the reaction Al(CH3)2F* → Al(CH3)2* + F* on Mo(111); rev-vdW-DF2 (remark: this method missed its lab check); reaction barrier measured from the adsorbed reactant: 0.75 eV; E_a,app (from the gas-phase reactant): -2.27 eV
a parallel bilayer of PtS2 on GaS in AbbA BcA stacking, sites lettered from the bottom, anions in capitals, strained to a common lattice; rev-vdW-DF2 with spin-orbit coupling (remark: not checked against measurements); energy of the top of the valence band measured from the vacuum level on the upper side, at 0.27 of the distance from Γ to K: -6.198 eV; projected weight of the highest-energy valence band state on layer 1 from the bottom: 36 %; projected weight of the highest-energy valence band state on layer 2 from the bottom: 64 %; conduction band minimum (CBM) relative to the top-side vacuum level, at 0.46 of the way from Γ to M: -4.802 eV; layer 1 character of the conduction-band minimum (bottom layer = 1): 4 %; layer 2 character of the conduction-band minimum (bottom layer = 1): 96 %
low-density a-InGaZnO4 (ρ = 4.75 g/cm³), metal atom (of those within 4 Å) whose 1s level changes most at interstitial H (charge +1); DFT-r2SCAN (remark: such values missed their lab check; a learned potential made the glass; some sites aren't minima in HSE06; some sites include a lasting rearrangement of the glass); mean absolute ⁶⁷Zn quadrupolar coupling constant C_Q over 11 sites where that atom is Zn: 35.3 MHz; smallest absolute ⁶⁷Zn NQCC (C_Q) of 11 sites with Zn in that position: 9.4 MHz; greatest magnitude of C_Q = e²qQ/h for ⁶⁷Zn among 11 sites where the species is Zn: 55.7 MHz; SD (1σ) of abs(C_Q) for ⁶⁷Zn over 11 Zn sites: 17.2 MHz; size of the quadrupole coupling C_Q of ⁶⁷Zn (mean over the 4 sites where it's bonded to 3 O): 50.9 MHz; size of the quadrupole coupling C_Q of ⁶⁷Zn (mean over the 7 sites where it's bonded to 4 O): 26.3 MHz
the aqueous cleavage of the Ge-O bond of GeCl(OH)2-OGeH3 (a cluster model of GeO2) by F⁻, 3 further explicit waters, etchant at 1 mol/L, an alternative to the lowest path found, associative path; r2SCAN-D4/SMD//B3LYP-D4 (remark: this method missed its lab check); activation free energy at 25 °C (largest rise from the reactants or any earlier minimum): 69.6 kJ/mol
pristine AlN(10-10), surface Al atom (bonded to 3 N, and to Cl of the adsorbate; level with the adsorbate-free surface's top heavy atom; Al-N 1.84 to 1.92 Å, Al-adsorbate Cl 2.28 Å; one of 2 alike) beside intact adsorbed ZrCl4, surface concentration Γ = 1.08 nm⁻²; PBEsol ΔSCF on r2SCAN+rVV10 geometries (remark: its lab check passed, but had no case like this); Al 2p3/2 binding energy shift relative to the substrate peak: 1.15 eV
SF6 adsorbed on a freestanding MoS2 monolayer with one S vacancy per 16 top-layer S sites, intact molecule, surface coverage 0.72 nm^-2; RPBE-D3//r2SCAN+rVV10 (remark: not checked against measurements); adsorption energy, negative when adsorption is favourable: -0.26 eV
an isolated pair of neutral B and Ge atoms, lowest electronic state found, head-on collision, by centre-of-mass energy; scalar-relativistic Hartree-Fock (remark: not checked against measurements); apsis of the collision at 1 eV: 1.524 Å; apsis of the collision at 3 eV: 1.448 Å; apsis of the collision at 10 eV: 1.262 Å; apsis of the collision at 30 eV: 1.012 Å; apsis of the collision at 100 eV: 0.732 Å; apsis of the collision at 300 eV: 0.529 Å
Si [Fd-3m], (111) cleavage with Cu occupying interstitial sites on the fracture plane, 1.95 Cu atoms/nm² (1 per 4 primitive surface cells), charge-neutral supercell, cleaved between atomic layers 2.36 Å apart; DFT-r2SCAN (remark: on a k-mesh that may miss the band edges); calculated band gap at a rigid opening of 0.25 Å: 0.00 eV; calculated band gap at a rigid opening of 0.45 Å: 0.00 eV; calculated band gap at a rigid opening of 0.52 Å: 0.00 eV; calculated band gap at a rigid opening of 0.65 Å: 0.00 eV; calculated band gap at a rigid opening of 0.9 Å: 0.00 eV; calculated band gap at a rigid opening of 1.4 Å: 0.00 eV
solution-phase equilibrium [WO2Cl(OH)2(H2O)]⁻ ⇄ [WO2Cl(OH)3]²⁻ + H⁺ (solvent: water); PBE0-D3(BJ)/SMD//B3LYP-D4 with no outer waters and a literature proton hydration energy (remark: the same calculation in ωB97M-V/SMD missed its lab check; the method's mean absolute error on like measurements is 4.1 log units); pKa (25 °C): 12.2
amorphous indium gallium zinc oxide with an atomic ratio of In:Ga:Zn = 2:2:1, O atom (of a hydroxyl; neighbours In at 2.20 Å (which has 5 O), In at 2.32 Å (4 O), In at 2.33 Å (6 O); H at 1.021 Å; 1.02 Å from the defect) at interstitial H (charge -1; as a hydroxyl; nearest metals In at 2.5 Å, In at 2.7 Å, Ga at 2.8 Å, In at 2.8 Å and In at 2.9 Å); r2SCAN ΔSCF (remark: a learned potential made the glass; metals trap two of the electrons, and in HSE06 such forms are almost never as stable as charge +1; without the cell's charged background, about 0.2 eV higher per unit of positive charge); ΔE_B(O 1s) with respect to the pristine-film O average: 0.76 eV
gas-phase fragmentation of TaCl3I⁺ to Cl⁺ and neutral TaCl2I; ωB97M-V//ωB97X-D3(BJ) (remark: not checked against measurements; a ground state's spin is unsure); dissociation energy at 0 K: 10.26 eV
rock salt Al0.75Sc0.25N with Y on 8.33% of the cation sites, stress-free, one quasi-random Al32Sc12Y4N48 cell; HSE06 on r2SCAN+rVV10 geometries (remark: the same calculation in r2SCAN+rVV10 missed its lab check); total energy difference with respect to the wurtzite phase: 190.3 meV per formula unit
gas-phase reaction Al(iPr-amd)(C2H5)2 → AlH(iPr-amd)(C2H5) + C2H4, iPr-amd: N,N'-diisopropylacetamidinate; r2SCAN+rVV10//PBE0-D3(BJ) (remark: the same calculation in ωB97M-V missed its lab check on main-group barriers); activation enthalpy of an individual reaction step at 298 K: 195.9 kJ/mol
zinc-blende InP [F-43m], Ir on In's site, net spin 1 μB at charge +1 and 2 μB at charge 0; DFT-r2SCAN (remark: the spin is unsure; this method missed its lab check); (+1/0) charge transition level above the VBM: 0.57 eV; (+1/0) charge transition level below the CBM: 0.46 eV
pristine W(110), reaction [C4H3N]H* + Hf(NMe2)4 → [C4H3N]Hf(NMe2)3* + HNMe2 (Hf(NMe2)4 = tetrakis(dimethylamido)hafnium) at a full inhibitor layer of pyrrole (bound by pyrrole → C4H4N* + ½ H2; 4.7 per nm²), less one molecule per cell,, 1.48 nm² periodic slab model; r2SCAN+rVV10; shorter of the two H-N distances involved in the reaction at the transition state: 1.30 Å; longer active H-N distance in the transition state: 1.30 Å; shorter of the two Hf-N distances involved in the reaction at the transition state: 2.18 Å; longer active Hf-N distance in the transition state: 3.89 Å
bare anatase TiO2(101), etch step (*Cl)2(*O)(*OH)TiCl2 → the surface without it + TiCl4(g) (TiCl4 leaving; once the site has reacted with 4 HCl), in-plane supercell area: 1.16 nm2; r2SCAN+rVV10 (remark: not checked against measurements); reaction energy including product desorption: 1.82 eV; surface reaction energy before product desorption: 1.16 eV; desorption energy of the product molecule: 0.67 eV
reaction MoO2S(g) → MoOS(g) + O(g); B2GP-PLYP-D3(BJ)//ωB97X-D3(BJ) (remark: not checked against measurements); bond strength (BDE, 0 K): 6.12 eV
amorphous indium gallium zinc oxide with an atomic ratio of In:Ga:Zn = 5:1:6, In atom (bonded to 5 O; 3.52 Å from the defect) at an O vacancy (charge 0; the missing O was bonded to 1 In and 3 Zn; nearest metals In at 1.5 Å, Zn at 1.5 Å, Zn at 2.4 Å, Zn at 2.9 Å and In at 3.5 Å); HSE06 on r2SCAN geometries (remark: such values missed their lab check, which had only other elements; a learned potential made the glass; it may ionize in a larger cell); quadrupole coupling constant C_Q of ¹¹⁵In: -156 MHz
pristine TiN(100) surface, reaction H2 → H* + H* (dissociative adsorption), 1.16 nm² simulation cell; transition-state theory on r2SCAN+rVV10 (remark: this method missed its lab check on barriers); lg(r/s⁻¹) per free surface site, gas → TS, 1 Torr, 100 °C: -5.7; lg(r/s⁻¹) per free surface site, gas → TS, 1 Torr, 200 °C: -3.7; lg(r/s⁻¹) per free surface site, gas → TS, 1 Torr, 300 °C: -2.4; lg(r/s⁻¹) per free surface site, gas → TS, 1 Torr, 400 °C: -1.5
atomic F adsorbed on amorphous SiO2 with 2.1 OSiMe3 and 2.1 OH per nm², at an adsorbate coverage of 0.69 per square nanometre; r2SCAN+rVV10 (remark: one small patch, and a learned potential made the glass; the surface is metastable, as it has a lower form; at best metastable, as a reacted form is lower in r2SCAN+rVV10; a bond of the surface opens); total Bader charge summed over the adsorbate atoms, net of nuclear charge: -0.86 e; adsorption-induced vacuum level shift: 0.20 eV; absolute Hirshfeld spin moment of the adsorbate: 0.00 μ_B
gaseous WO2S⁺, doublet, cation of: dioxosulfidotungsten; ωB97X-D3(BJ); harmonic frequency ω_1 (of 6 modes, lowest first): 181 cm⁻¹; harmonic frequency ω_2 (of 6 modes, lowest first): 214 cm⁻¹; harmonic frequency ω_3 (of 6 modes, lowest first): 355 cm⁻¹; harmonic frequency ω_4 (of 6 modes, lowest first): 464 cm⁻¹; harmonic frequency ω_5 (of 6 modes, lowest first): 1054 cm⁻¹; harmonic frequency ω_6 (of 6 modes, lowest first): 1114 cm⁻¹
the gas-phase dissociative electron attachment e⁻ + IrOI2 → IrOI + I⁻; r2SCAN-D4//ωB97X-D3(BJ) (remark: not checked against measurements; a ground state's spin is unsure); thermochemical onset at 0 K: -0.48 eV
fluorinated MgO(111), with 13.1 bridging F per nm²; HSE06//r2SCAN+rVV10 (remark: a thin slab's edges, which may be those of its other face); E_VBM vs. vacuum level: -8.96 eV; CBM energy relative to vacuum: -1.79 eV
bixbyite In2O3 [Ia-3], Ta_In defect, In site with C2 symmetry, charge state +2, free-carrier scattering neglected, defect concentration 1 × 10²⁰ cm⁻³; HSE06 (partly with r2SCAN force constants) + T-matrix and Boltzmann transport (remark: the same calculation in r2SCAN missed its lab check on dopants that give free carriers; the defect's scattering is probably a little low); κ_L (300 K, boundary MFP 20 nm): 3.46 W/m·K; κ_L (300 K, boundary MFP 100 nm): 5.58 W/m·K; κ_L (300 K, boundary MFP 1000 nm): 9.24 W/m·K
gas-phase reaction GeH3(OiPr) → GeH3(OH) + propene; ωB97M-V//PBE0-D3(BJ) (remark: not checked against measurements); molar enthalpy of reaction, Δ_rH_m, at 298 K: 61.5 kJ/mol; ΔG_r at 298 K and 1 bar: 11 kJ/mol; ΔG_r at 500 K and 1 bar: -25 kJ/mol; ΔG_r at 700 K and 1 bar: -60 kJ/mol
elementary step CHCCHCCHCHO* + * → CHCCHCCHCO* + H* on Ru(0001); optB88-vdW//rev-vdW-DF2 (remark: not checked against measurements); reaction energy E_rxn, non-interacting separate adsorbates: -0.44 eV
Al(CH3)Br2 adsorbed on Al-terminated Al3Ta(110); detailed balance with unit sticking on optB88-vdW//rev-vdW-DF2 (remark: the same calculation in rev-vdW-DF2 missed its lab check on binding energies); log10 of the rate constant for desorption in s⁻¹ at 200 °C: -4.1; log10 of the rate constant for desorption in s⁻¹ at 300 °C: -0.4; log10 of the rate constant for desorption in s⁻¹ at 400 °C: 2.1
the gas-phase dissociative electron attachment e⁻ + SnMeI3 → SnI3⁻ + CH3; B2GP-PLYP-D3(BJ)//ωB97X-D3(BJ) (remark: not checked against measurements); thermochemical onset at 0 K: -1.33 eV
GaAs (F-43m) with S on 3.12% of the As sites (6.9×10²⁰ cm⁻³), periodic array of neutral dopants, at the undoped r2SCAN lattice, no spin-orbit coupling; HSE06 on r2SCAN geometries (remark: this method missed its lab check); Burstein–Moss shift ΔE_BM (undoped host, rigid bands, same electron concentration): 0.795 eV; rigid-band electron optical effective mass of the undoped host at equal carrier density: 0.196 m_0; unscreened plasma energy of the undoped host in the rigid-band approximation at the same electron concentration: 2.20 eV
L21 ScNi2Ga; RPBE (remark: not checked against measurements; the phonons aren't converged); λ: 0.457; electron–phonon transport coupling parameter: 0.515; Allen-Dynes logarithmic average phonon frequency: 11.0 meV
aqueous cleavage of the Si-O bond of Si(CH2SiH3)(OH)2-OSiH3 (a cluster model of a low-k film or a silane's monolayer) by HF, 3 additional explicit water molecules, 1 M etchant, associative mechanism; r2SCAN-D4/SMD//B3LYP-D4 (remark: this method missed its lab check); activation free energy at 25 °C (largest rise from the reactants or any earlier minimum): 52.2 kJ/mol; per-bond log10 TST rate (rate in s⁻¹) for 1 M etchant at T = 25 °C: 3.7
hydroxylated m-HfO2(-111) with 2.3 terminal and 2.3 bridging OH groups per nm², band of the symmetric Si-C stretch of CH3 bonded to Si (one mode per cell) at the reacting site after the step O-H* + SiMe3Cl → O-SiMe3* + HCl, slab model with a cell area of 1.3 nm²; rev-vdW-DF2 (remark: not checked against measurements; the product may have lower forms); per-cell infrared absorption intensity for light polarized normal to the surface: 0.3 km/mol